Calculated properties

At the PBEsol level, HfRuCoSi [F-43m] shows a density of 11.13 g/cm³, a mean NN distance of 2.609 angstrom, a lattice constant a of 6.026 angstrom and a mean distance d_avg of the 8 nearest atoms from the Si site of 2.609 angstrom.

At the r²SCAN level, SnSiAs2 [I-42d] shows a density of 5.061 g/cm³, a mean NN distance of 2.503 angstrom, a lattice constant a of 6.796 angstrom, a lattice parameter c of 8.428 angstrom and a mean distance d_avg of the 4 nearest atoms from the Sn site of 2.930 angstrom.

According to r²SCAN, MgAsTe [Pmn21] has a density of 4.868 g/cm³, a mean NN distance of 2.579 angstrom, a lattice constant a of 3.732 angstrom, a cell parameter along the b axis of 5.888 angstrom, a lattice parameter c of 7.041 angstrom and a mean distance d_avg of the 6 nearest atoms from the Mg site of 2.863 angstrom.

At the r²SCAN level, CsTaN2 [I-42d] shows a density of 6.628 g/cm³, a mean NN distance of 2.298 angstrom, a lattice constant a of 6.222 angstrom, a lattice parameter c of 8.849 angstrom and a mean distance d_avg of the 4 nearest atoms from the Cs site of 3.392 angstrom.